{"compound": "Ba2Pt2InPbGe4", "space_group": "P4mm", "method": "DFT-PBEsol", "cell volume per atom [Å³/atom]": 23}